Q: What does RPBE ΔSCF on r2SCAN+rVV10 geometries give for a Cl atom (in ClIn; bonded to In) of reacted InCl3 (split into ClIn (on Ru) and 2 × Cl (on Ru)) on pristine ruthenium (0001) substrate (adsorbate coverage of 0.99 per nm²) (remark: its lab check passed, but had no case like this; other products may be lower; a charge-transfer final state, so the main line may lie higher)?
A: The binding energy Eb of the chlorine 2p3/2 level with respect to the Fermi energy after calibration to one experimental line is 198.10 eV.

Q: What does PBEsol ΔSCF on r2SCAN+rVV10 geometries give for a Cl atom (in Cl3HOTa; bonded to Ta; Cl-Ta 2.26 Å) of the adsorbed product of the step O-TaCl4* + H2O → O-TaCl3(OH)* + HCl (earlier: TaCl5 binds at O-H and loses Cl as HCl) on α-cristobalite SiO2(101) slab with single (Q3) silanols at a coverage of 4.9 nm⁻² (adsorbate coverage of 0.61 per nm²) (remark: its lab check passed, but had no case like this; the product may have lower forms)?
A: The chlorine 2p3/2 ionisation energy referred to the adsorbate-free surface's vacuum level after calibration against a single measured line is 205.46 eV.